{"formula": "LaYPS", "sg": "R3m, No. 160", "case": "neutral native yttrium interstitial, 52-atom cell, from the pure elements", "xc": "OFR2", "remark": "doubtful: it includes the strain energy of another functional's geometry", "energy of formation [eV]": 4.37}
{"formula": "VNi7", "sg": "Fm-3m, No. 225", "case": "neutral vacancy on the nickel sublattice (next to 12 Ni), 32-atom cell, Ni-rich", "xc": "DFT (PBEsol)", "energy of formation [eV]": 1.67}
{"formula": "Sr2RuRhO6", "sg": "R-3, No. 148", "case": "neutral hydrogen interstitial, 30-atom cell, from the pure elements", "xc": "r2SCAN+D3(BJ)-ATM", "remark": "doubtful: it includes the strain energy of another functional's geometry", "energy of formation [eV]": 0.14}
{"formula": "ZrTi2In5", "sg": "I4/mmm", "case": "neutral In vacancy (next to 6 In, 4 Ti and 2 Zr), 32-atom cell, from the pure elements", "xc": "r2SCAN+SOC", "remark": "doubtful: it includes the strain energy of another functional's geometry", "energy of formation [eV]": 1.89}
{"formula": "PtPdSi2", "sg": "P2_1/m, No. 11", "case": "neutral vacancy on the palladium sublattice, 32-atom cell, from the pure elements", "xc": "DFT (PBEsol)", "energy of formation [eV]": 1.84}
{"formula": "MgSc4RuGa2", "sg": "R-3m", "case": "neutral Ga-on-Ru antisite, 32-atom cell, from the pure elements", "xc": "DFT (r2SCAN)", "energy of formation [eV]": -0.29}
{"formula": "MgTl2SiTe4", "sg": "I-42m, No. 121", "case": "neutral vacancy on the silicon sublattice, 32-atom cell, from the pure elements", "xc": "DFT (r2SCAN)", "remark": "doubtful: it includes the strain energy of another functional's geometry", "energy of formation [eV]": 2.46}
{"formula": "InGaAl2N4", "sg": "P3m1, No. 156", "case": "neutral vacancy on the indium sublattice (site 2 of 2), 48-atom cell, from the pure elements", "xc": "DFT (r2SCAN)", "energy of formation [eV]": 5.51}
{"formula": "La2Ir3ZnGe4", "sg": "C222, No. 21", "case": "neutral vacancy on the germanium sublattice (site 1 of 3), 30-atom cell, from the pure elements", "xc": "PET-OMat-S (machine-learned potential)", "energy of formation [eV]": 1.80}
{"formula": "Heusler TiFe2Ga", "case": "neutral gallium-on-titanium antisite, 32-atom cell, from the pure elements", "xc": "DFT (PBEsol)", "energy of formation [eV]": 1.06}
{"formula": "Sc4O", "sg": "Pm-3m, No. 221", "case": "neutral vacancy on the scandium sublattice (12-fold site), 35-atom cell, O-rich", "xc": "DFT (PBEsol)", "energy of formation [eV]": -0.14}
{"formula": "YMnGeO5", "sg": "P-1, No. 2", "case": "neutral vacancy on the yttrium sublattice, 32-atom cell, from the pure elements", "xc": "mBEEF", "remark": "doubtful: it includes the strain energy of another functional's geometry", "energy of formation [eV]": 9.72}